Computed values

crystal	space group	case	method	remark	result
B1 Fe2	I4/mcm	Pd substitutional on Fe (PdFe), 1 out of 16	SOGGA	-	DOS near E_F (about ±0.4 eV) 0.805 states/eV per atom; electron spin polarization in an energy window around E_F -13.15 %; total spin moment per cell 26.27 μ_B; largest single-site spin moment (m_max) 1.935 μ_B
rock-salt GaP	Fm-3m	-	DFT-PBEsol	-	DOS near E_F (about ±0.4 eV) 0.448 states/eV per atom
Al6 Ca1 Pt4	P-6m2	neutral Pt-on-Ca antisite (PtCa), 66 atoms per supercell, pure elements as reference	r2SCAN+SOC	doubtful: it includes the strain energy of another functional's geometry	formation energy 3.62 eV
As1 Ga3 N1 P1	Imm2	-	mBEEF	doubtful: it includes the strain energy of another functional's geometry	ΔH_f -0.25 eV/atom
Al2 C2 Cr1 Ti3	P3m1	Sc substitutional on Ti (ScTi) (site 3 of 3), 1 out of 12	MACE-MPA-0 (machine-learned potential)	-	substitution energy 0.83 eV
GaAl3P3As	-	(11-20) film, about 10 Å thick (on the ordered crystal's own axes), with Sb for the outermost As	hybrid DFT (HSE06)	-	computed energy gap 2.20 eV
At3 Cs1 K2	P-3m1	(10-10) surface plane, 18.1 Å thick film	r2SCAN+rVV10	-	electron affinity (EA) 1.87 eV
Ag1 Pt1	P-3m1	(0001) surface plane, 9.5 Å thick film	hybrid DFT (HSE06)	-	computed energy gap 0.00 eV
KSn2S4	Cm	-	DFT-PBEsol	-	m_e* 0.77 m_e
Ni1 Pt7 Si8	Pm	Fe substitutional on Pt (FePt) (site 7 of 7), 1 out of 14	PET-OMat-S (machine-learned potential)	-	substitution energy 0.42 eV
Ag1 In2 Ni1	Imm2	(010) surface plane, 4.3 Å thick film	DFT (r2SCAN)	doubtful: the cells may differ in a second way, such as a distortion that only some of them made, so their differences needn't come from the stated change	work function Φ 4.06 eV
ordered W0.75Mo0.25Ge0.5Si1.5	C2/m	-	DFT (r2SCAN)	-	unit cell dimension a 8.533 Å; b 3.237 Å; lattice parameter c 12.53 Å; conventional-cell β 106.8 °
Bi2 Mn1 Se4	I4_1/amd	neutral vacant Se site (VSe), 28 atoms per supercell, pure elements as reference	DFT (r2SCAN)	doubtful: it includes the strain energy of another functional's geometry	formation energy 1.87 eV
wurtz-stannite Cu2CdSiSe4	-	O substitutional on Se (OSe) (site 2 of 3), 1 out of 16	DFT (r2SCAN)	-	substitution energy -1.49 eV
As1 P5	Cm	two-dimensional structure, number of layers: 3	HSE06+D3	doubtful	electron affinity (EA) 4.25 eV
ordered InAs0.875Sb0.125	I-42m	neutral vacant As site (VAs) (site 2 of 3), 32 atoms per supercell, pure elements as reference	DFT (r2SCAN)	-	formation energy 2.94 eV